DFT results

r²SCAN predicts that a (102)-oriented surface of OsSi2P4 [P2_1] has a VBM depth below vacuum of 5.3 eV. GGA-PBEsol gives the (110) surface of Na2Mo2O7 [C2/m] a VBM depth below vacuum of 7.4 eV. r²SCAN predicts that a (010)-oriented surface of Ca2MgMoO6 [P2_1/c] has a VBM depth below vacuum of 6.5 eV. r2SCAN+rVV10 predicts that the (0001) surface of Ga2AsTe [P-3m1] has a VBM depth below vacuum of 4.9 eV. r²SCAN gives a (0001)-oriented surface of Ca3Si2Te6 [P-31c] a VBM depth below vacuum of 4.3 eV. r²SCAN predicts that a (001)-oriented surface of Os3Ga2Ge3 [P-4n2] has a VBM depth below vacuum of 4.7 eV. r²SCAN gives the (11-24) surface of RbZnP [P63/mmc] a VBM depth below vacuum of 3.2 eV. r2SCAN+rVV10 predicts that a (010)-oriented surface of Ga2P2HF [Pmn2_1] has a VBM depth below vacuum of 6.5 eV. r²SCAN gives a (101)-oriented surface of Ti2Co2GeTe [I-42d] (spin-restricted) a VBM depth below vacuum of 3.8 eV. r²SCAN predicts that a (001)-oriented surface of BaAcSiO3N [Pnma] has a VBM depth below vacuum of 2.9 eV. r²SCAN predicts that a (001)-oriented surface of Li2Ga2TiGeO8 [P2_12_12_1] has a VBM depth below vacuum of 6.3 eV. r²SCAN gives the (111) surface of NiAlO2 [C2/m] a VBM depth below vacuum of 4.4 eV. r²SCAN predicts that a (001)-oriented surface of Mg3Zn5Hf4O16 [P2] has a VBM depth below vacuum of 5.8 eV. r²SCAN predicts that a (10-10)-oriented surface of wadeite-type K2HfSi3O9 has a VBM depth below vacuum of 6.5 eV. r²SCAN gives a (110)-oriented surface of Pb2BiVO6 [Cmc2_1] a VBM depth below vacuum of 6.1 eV. r²SCAN predicts that a (101)-oriented surface of Ba2AcAlO5 [I4/mcm] has a VBM depth below vacuum of 4.5 eV. r²SCAN predicts that a (10-1)-oriented surface of Y4Ga2O9 [P2_1/c] has a VBM depth below vacuum of 6.0 eV. r²SCAN predicts that the (100) surface of LaNiN3 [C2/m] (no spin) has a VBM depth below vacuum of 3.8 eV. r²SCAN gives a (100)-oriented surface of LaGdO3 [Pnma] a VBM depth below vacuum of 5.2 eV. r²SCAN predicts that the (100) surface of Ca2PbSnSi2O10 [P21/c] has a VBM depth below vacuum of 6.8 eV. r2SCAN+rVV10 gives a (101)-oriented surface of LiCa4GaAs2Te3 [P2/m] a VBM depth below vacuum of 4.6 eV. r2SCAN+U+rVV10 predicts that the (111) surface of monoclinic CuO [C2/c] has a VBM depth below vacuum of 5.3 eV. Measurements on CuO (C2/c) find an ionisation energy of 5.34 eV (photoemission threshold). r2SCAN+rVV10 gives the (11-1) surface of Rb2CrSe3 [C2/m] a VBM depth below vacuum of 4.0 eV. r²SCAN predicts that the (100) surface of ScGa3O6 [P-1] has a VBM depth below vacuum of 6.9 eV. r2SCAN+U+rVV10 predicts that the (001) surface of LuCu3O6 [C2/m] has a VBM depth below vacuum of 6.5 eV. r²SCAN predicts that a (11-20)-oriented surface of NaSr3SbO6 [R-3c] has a VBM depth below vacuum of 3.9 eV. r2SCAN+rVV10 predicts that the (31-1) surface of AgAu2In3O6 [C2/m] has a VBM depth below vacuum of 5.4 eV. r²SCAN predicts that a (102)-oriented surface of BaLa2ZnO5 [I4/mcm] has a VBM depth below vacuum of 4.1 eV. r²SCAN predicts that a (001)-oriented surface of Mg2Be8C5 [I4/mmm] has a VBM depth below vacuum of 2.2 eV. r2SCAN+rVV10 gives a (001)-oriented surface of SrCu2SiS4 [I-42m] a VBM depth below vacuum of 5.3 eV. r²SCAN gives a (11-20)-oriented surface of SiC [R3m] a VBM depth below vacuum of 5.6 eV. As measured, SiC (cubic, F-43m) has an ionisation energy of 7 eV (photoemission threshold). r2SCAN+rVV10 predicts that a (010)-oriented surface of Ga4SnSe7 [Pc] has a VBM depth below vacuum of 5.7 eV.